{"formula": "BCuLaO₅Sr", "sg": "P4bm, tetragonal", "xc": "SevenNet-l3i5 (machine-learned potential)", "formation energy [eV/atom]": -2.48}
{"formula": "N₂OSiTi(010) slab", "sg": "Cc, monoclinic", "case": "d_slab = 5.8 Å", "xc": "GGA-PBEsol", "surface energy [J/m2]": 1.59}
{"formula": "niningerite (magnesium sulfide)", "case": "As_S, 1 in every 27 substituted", "xc": "GGA-PBE", "net spin moment of the cell [μB]": 1, "largest spin moment on one atom [μB]": 0.307}
{"formula": "SrAu₂ intermetallic", "sg": "P6/mmm, hexagonal", "case": "Auᵢ⁰, periodic cell with 36 atoms", "xc": "GGA-PBE", "largest shift of a host atom [Å]": 1.296}
{"formula": "Sr₂CoMnO₅ (strontium cobalt manganese oxide)", "sg": "P4/mmm, tetragonal", "xc": "HSE", "theoretical band gap [eV]": 0.00}
{"formula": "PbSnSeTe", "sg": "R3m", "case": "(11-20) surface, 6.6 Å film", "xc": "DFT-LDA", "surface energy [J/m2]": 0.51}
{"formula": "rock-salt lead sulfide(110) slab", "case": "d_slab = 4.3 Å", "xc": "GGA-PBE", "surface energy [J/m2]": 0.16}
{"formula": "Sn2Ge6S3Se5", "case": "sheet", "xc": "GGA-PBE", "ionization potential [eV]": 4.75}
{"formula": "La3Te2S", "sg": "I4/mmm", "xc": "PET-OMAD-S (machine-learned potential)", "shear modulus (Hill average) [GPa]": 15.65, "Young's modulus (Hill average) [GPa]": 43.26, "elastic constant C11 [GPa]": 81.15, "elastic constant C12 [GPa]": 80.44, "elastic constant C13 [GPa]": 22.84, "elastic constant C33 [GPa]": 137.3}
{"formula": "rock-salt magnesium oxide", "xc": "rigid-ion Morse (force field)", "bulk modulus [GPa]": 169, "observed": "bulk modulus 160 GPa (periclase, single crystal, 298 K, adiabatic)"}
{"formula": "Ni₂AlAs (nickel aluminum arsenide)", "sg": "Pmn2₁, orthorhombic", "case": "(100)-oriented surface, d_slab = 10.6 Å", "xc": "GGA-PBE", "work function [eV]": 4.70}
{"formula": "SrCa3Hf2Sn2O12", "sg": "P-4", "xc": "GGA-PBEsol", "remark": "doubtful", "hole mass (harmonic mean over directions) [m_e]": 1.855}